When a neutral Va_Ir center in IrPtSi₂ [P2₁/m, monoclinic] (32-atom supercell, elemental reference states) is calculated with PET-OMat-S (machine-learned potential), the E_form is 2.35 eV.

When a neutral Sn_S center (site 3 of 3) in a sheet of TaSn₂S₅Se (36-atom supercell, elemental reference states) is calculated with GGA-PBEsol (remark: doubtful), the E_form is 1.44 eV.

We ran GGA-PBE on a neutral Va_S center in CsLiSO₄ [P6₃, hexagonal] (28-atom supercell, elemental reference states) and found that its E_form is 13.50 eV.

We ran GGA-PBEsol on a neutral Hf-on-Zr antisite (site 2 of 2) in HfZr3O8 [I-42m] (24-atom cell, from the pure elements) (remark: doubtful) and found that its E_form is 0.02 eV.

When a neutral Va_La center in L12 LaPd₃ [Pm3̄m, cubic] (32-atom supercell, Pd-rich conditions) is calculated with GGA-PBEsol (remark: doubtful), the E_form is 2.49 eV.

We ran GGA-PBEsol on a neutral N vacancy (next to 3 Si) in GeSi5N8 [I-4] (28-atom cell, from the pure elements) (remark: doubtful) and found that its E_form is 5.27 eV.

We ran PBE+D3(BJ) on a neutral Va_Se center (site 1 of 3) in ordered In₀.₇₅Ga₀.₂₅Se₀.₇₅S₀.₂₅ [P3m1, trigonal] (32-atom supercell, elemental reference states) and found that its E_form is 2.06 eV.

When a neutral C interstitial in Ru2GeSi [P21] (32-atom cell, from the pure elements) is calculated with r2SCAN+D3(BJ)-ATM (remark: doubtful: it includes the strain energy of another functional's geometry), the E_form is 3.38 eV.

When a neutral Va_S center (next to 2 Hf and 1 Ti) in ordered Hf₀.₅Zr₀.₂₅Ti₀.₂₅S₂ [P2/m, monoclinic] (24-atom supercell, elemental reference states) is calculated with PBE+D3(BJ), the E_form is 3.66 eV.

We ran GGA-PBEsol on a neutral Se_S center in ordered Hf₀.₇₅Zr₀.₂₅SiSe₀.₅S₀.₅ [Cm, monoclinic] (48-atom supercell, elemental reference states) and found that its E_form is 0.50 eV.

We ran GGA-PBEsol on a neutral Oᵢ center in MnFe₂Al [I4/mmm, tetragonal] (32-atom supercell, elemental reference states) and found that its E_form is 0.27 eV.

We ran GGA-PBE on a neutral N interstitial in orthorhombic PtSi [Pnma] (32-atom cell, Si-rich) and found that its E_form is 2.00 eV.

When a neutral Mgᵢ center in ordered MgS₀.₅Se₀.₅ [I4̄m2, tetragonal] (32-atom supercell, elemental reference states) is calculated with GGA-PBE, the E_form is 3.36 eV.

We ran PET-OMat-S (machine-learned potential) on a neutral Na vacancy in NaLiNb2O6 [R3] (40-atom cell, from the pure elements) and found that its E_form is 3.49 eV.

We ran LDA on a neutral Sc_Nb center in ScNbB₂ [Pmc2₁, orthorhombic] (32-atom supercell, elemental reference states) (remark: doubtful: it includes the strain energy of another functional's geometry) and found that its E_form is 0.27 eV.

We ran LDA on a neutral Va_Te center (next to 6 Sb) in BiSbTe₃ [C2/m, monoclinic] (30-atom supercell, elemental reference states) and found that its E_form is 2.00 eV.

When a neutral As_Sn center in CdSnAs₂ [R3̄m, rhombohedral] (28-atom supercell, elemental reference states) is calculated with SevenNet-l3i5 (machine-learned potential), the E_form is 0.18 eV.

We ran MACE-MPA-0 (machine-learned potential) on a neutral O interstitial in AuAg [R-3m] (32-atom cell, Ag-rich) and found that its E_form is 0.84 eV.

We ran SCAN on a neutral Yᵢ center in hcp Y [P6₃/mmc, hexagonal] (36-atom supercell, elemental reference states) (remark: doubtful: it includes the strain energy of another functional's geometry) and found that its E_form is 2.98 eV.

We ran LDA on a neutral Va_O center (next to 2 Zr) in ZrNbO₄ [P4̄m2, tetragonal] (24-atom supercell, elemental reference states) (remark: doubtful: it includes the strain energy of another functional's geometry) and found that its E_form is 5.86 eV.

When a neutral Va_Ru center in L12 NbRu₃ (32-atom supercell, Nb-rich conditions) is calculated with revPBE (remark: doubtful: it includes the strain energy of another functional's geometry), the E_form is 1.97 eV.

When a neutral Pd vacancy in HfPdSi [Pnma] (24-atom cell, from the pure elements) is calculated with GGA-PBE, the E_form is 2.71 eV.

When a neutral Oᵢ center in fully lithiated graphite (LiC₆) (42-atom supercell, Li-rich conditions) is calculated with GGA-PBEsol, the E_form is -0.36 eV.

When a neutral Va_Zn center in ordered Zn₀.₂₅Cd₀.₇₅S [P4̄3m, cubic] (32-atom supercell, elemental reference states) is calculated with MACE-MPA-0 (machine-learned potential), the E_form is 2.83 eV.

We ran GGA-PBEsol on a neutral Va_P center (site 2 of 6) in ordered Ga₀.₅Al₀.₅P [Cm, monoclinic] (36-atom supercell, elemental reference states) and found that its E_form is 3.49 eV.

When a neutral Va_Si center (site 1 of 2) in kyanite (Al₂SiO₅) (32-atom supercell, elemental reference states) is calculated with vdW-DF (remark: doubtful: it includes the strain energy of another functional's geometry), the E_form is 13.59 eV.

When a neutral Va_Se center in WSeTe [P6₃mc, hexagonal] (24-atom supercell, elemental reference states) is calculated with rVV10, the E_form is 3.19 eV.

We ran MACE-MPA-0 (machine-learned potential) on a neutral Li interstitial in Si2SnGe [P-4m2] (32-atom cell, from the pure elements) and found that its E_form is -0.23 eV.

We ran GGA-PBE on a neutral Oᵢ center in hexagonal ZnTe [P6₃mc, hexagonal] (36-atom supercell, Te-rich conditions) (remark: doubtful: it includes the strain energy of another functional's geometry) and found that its E_form is 0.21 eV.

We ran LDA on a neutral Si vacancy (site 3 of 8) in GeSi2 [P3m1] (48-atom cell, Ge-rich) (remark: doubtful) and found that its E_form is 3.04 eV.

We ran PET-OMat-S (machine-learned potential) on a neutral Al_In center in ordered In₀.₅Al₀.₅N [I4̄2d, tetragonal] (32-atom supercell, elemental reference states) and found that its E_form is -2.44 eV.

We ran LAK on a neutral Ti_Al center (site 1 of 3) in TiAl₂ [Cmmm, orthorhombic] (36-atom supercell, Ti-rich conditions) (remark: doubtful: it includes the strain energy of another functional's geometry) and found that its E_form is -0.03 eV.